{"formula": "α-cristobalite SiO2(101) with 4.9 single silanols per nm²", "case": "etch step (*O)3SiF + HF(g) + MeOH(g) → (*O)2SiF2 + *OH + CH3OH(g) (HF breaking the Si-O back bond, with MeOH as the proton's relay), 1.63 nm² cell", "xc": "HSE06-D3(BJ)//r²SCAN+rVV10", "remark": "not checked against measurements; a better way to the gas may need less", "desorption energy E_des of the volatile product [eV]": 0.60}